First-principles data

The Mössbauer signal from 193Ir nuclei in monoclinic HfIrZn11 (C2/m) was studied in r²SCAN, where its quadrupole splitting (Ir) equals 0.75 mm/s, its field gradient Vzz (Ir) equals 4.22 ×10²¹ V/m² and its field gradient's asymmetry (Ir) equals 0.99.
Within r2SCAN + spin-orbit coupling, ZrTi2Fe9 (R-3m) is found to have an orbital moments (spins along c, Zr) of -0.020 μB, an orbital moments (spins along c, Ti) of -0.020 μB and an orbital moments (spins along a, Zr) of -0.013 μB.
orthorhombic cadmium monoantimonide (CdSb) (Pbca) was studied in revTPSS, where its lattice constant a equals 6.449 Å, its lattice constant b equals 8.312 Å and its lattice constant c equals 8.536 Å. When CdSb (Pbca) is measured, a = 6.47 Å (300 K, on the paper's own axes).
orthorhombic Fe2Pd5Pt (Pbam) was studied in r2SCAN + spin-orbit coupling, where its magnetic anisotropy constant equals 0.078 MJ/m³, its magnetic anisotropy energy equals 0.028 meV per magnetic atom, its magnetic anisotropy field equals 0.21 T, its magnetic hardness parameter equals 0.34 and its bound on the energy product equals 119 kJ/m³.
Tm on W's site in TmAcWO6 (P312) (in the growth that favours it most) was studied in r2SCAN with HSE06 band edges, where its formation energy with Fermi level at valence band top (charge -1) equals 6.33 eV, its formation energy with Fermi level at valence band top (charge -2) equals 7.99 eV and its formation energy with Fermi level at valence band top (charge -3) equals 9.69 eV.
monoclinic Cr3RhAs4 (P2/m) was studied in r2SCAN + spin-orbit coupling, where its magnetic anisotropy constant equals 0.10 MJ/m³, its magnetic anisotropy energy equals 0.028 meV per magnetic atom, its magnetic anisotropy field equals 0.85 T, its magnetic hardness parameter equals 1.18 and its bound on the energy product equals 18 kJ/m³.
Within r2SCAN + spin-orbit coupling, Tl2RuBr2Cl4 (C2/m) is found to have a magnetic anisotropy constant of 0.97 MJ/m³ and a magnetic anisotropy energy of 1.5 meV per magnetic atom.
triclinic Rb2KHg3F12 (P-1) was studied in r²SCAN, where its mean Bader basin volume (Rb) equals 27.2 Å³, its mean Bader basin volume (K) equals 19.5 Å³, its mean Bader basin volume (Hg) equals 17.0 Å³ and its mean Bader basin volume (F) equals 16.5 Å³.